Simulation summary

- FK in Fm-3m: mBJ calculated band gap E_g 10.18 eV; vs experiment: band gap = 10.7 eV (rocksalt)